Formula, Case, Theory, Remark, Result
O₂_i molecule in a-In-Ga-Zn-O at an In:Ga:Zn atomic ratio of 2:1:3, mean over sites beside voids, r2SCAN, "a learned potential made the glass; not checked against measurements, and a related check on crystals missed", effective two-electron correlation energy (U_eff) 0.03 eV
N_O in amorphous In-Ga-Zn-O (In:Ga:Zn = 2:2:1), "at an O site originally bonded to In at 2.04 Å, In at 2.06 Å, In at 2.07 Å", HISS, "a learned potential made the glass; not checked against measurements, and a related check on crystals missed; a single hole may be bound too weakly; one site in one model", effective two-electron correlation energy (U_eff) 0.11 eV
self-trapped holes (a peroxide at charge +2) in amorphous In-Ga-Zn oxide (In:Ga:Zn = 4:1:1), "on atoms within a few Å of an O site at the top of the valence band, originally bonded to Zn at 1.98 Å, In at 2.05 Å, In at 2.13 Å", HISS, "a learned potential made the glass; not checked against measurements, and a related check on crystals missed; a single hole may be bound too weakly; one site in one model", effective two-electron correlation energy (U_eff) -1.94 eV
interstitial hydrogen near the interface between Si₄O₅N₂ and Si(001), "8.2 Å into the Si from interface 2, bonded to 2 Si at charge +1, bonded to 1 Si at charge -1", HSE06, one site in one model; this method missed its lab check, "effective electron correlation energy, U_eff, of the defect in charge state 0 -0.15 eV"
"O_i defect in amorphous In-Zn oxide, cation ratio In:Zn = 2:1", "at a site where it rests at charge 0 as a peroxide ion, with O bonded to In at 2.07 Å, In at 2.37 Å, and O bonded to Zn at 2.02 Å, In at 2.26 Å, In at 2.28 Å", r2SCAN, "a learned potential made the glass; not checked against measurements, and a related check on crystals missed; a single hole may be bound too weakly; one site in one model; includes a lasting rearrangement of the glass", effective two-electron correlation energy (U_eff) 0.29 eV
low-density amorphous InGaZnO₄ (5.24 g/cm³) with one O atom replaced by N, "at an O site originally bonded to Ga at 1.82 Å, In at 2.15 Å, In at 2.19 Å", HISS, "a learned potential made the glass; not checked against measurements, and a related check on crystals missed; a single hole may be bound too weakly; one site in one model", effective two-electron correlation energy (U_eff) 1.46 eV
vacant O site near the interface of orthorhombic-phase Hf₀.₅Zr₀.₅O₂(100) on amorphous SiO₂, "1.8 Å into the orthorhombic Hf0.5Zr0.5O2 from interface 2, at a site bonded to 1 Hf + 2 Zr", r2SCAN, one site in one model; not converged with the cell's size; the same calculation in HSE06 missed its lab check, "effective electron correlation energy, U_eff, of the defect in charge state +1 0.24 eV"
"a Si dangling bond (backed by one Ge, one O and one Si) near the interface of HfO2/SiO2 on Si0.5Ge0.5(001) strained to Si", "0.4 Å into the Si0.5Ge0.5 from interface 4, the lower (001) face of Si0.5Ge0.5 against SiO2", HISS, one site in one model; the same calculation in HSE06 failed its lab check on Si and SiC, "effective electron correlation energy, U_eff, of the defect in charge state 0 0.93 eV"